DFT results

monoclinic GaY3Te2 (space group C2/m) by DFT (PBEsol) -> magnetic moment 0.00 μB per atom
rhombohedral W2Ba3O9 (space group R-3c) by HSE06 hybrid DFT -> magnetic moment 0.00 μB per atom